Calculated properties

Q: What does LAK on r2SCAN geometries give for GaAlAs2 (P-4m2) with Zn on 6.25% of the Al sites (6.8×10²⁰ cm⁻³) (ordered alloy, periodic array of neutral dopants, at the undoped r2SCAN lattice, no spin-orbit coupling) (remark: not checked against measurements)?
A: The Γ-valley energy relative to the conduction band minimum in the undoped host is 0.143 eV, the doping-induced change in the conduction valley offset EΓ − Ec is -0.004 eV, the energy of the electron valley a fraction 0.94 from Γ toward M, referenced to the CBM, undoped host is 0.248 eV and the variation with doping of Ec − E_CBM for the valley at 0.94 of the way from Γ to M is 0.023 eV.

Task: estimate the TASK on r2SCAN geometries result for diamond-structure Ge (Fd-3m) in which Ti replaces 0.781% of the atoms (N_Ti = 3.4×10²⁰ cm⁻³) (periodic array of neutral dopants, at the undoped r2SCAN lattice, no spin-orbit coupling, conduction band edge taken at L) (remark: not checked against measurements).
Answer: Γ-valley energy relative to the conduction band minimum in the undoped host -0.077 eV, doping-induced change in the conduction valley offset EΓ − Ec 0.009 eV, EΔ − E_CBM (undoped, valley at k = 0.81 kX) 0.439 eV and Δ(E_valley − Ec), doped minus undoped, for the CB valley at 0.81 of Γ→X 0.073 eV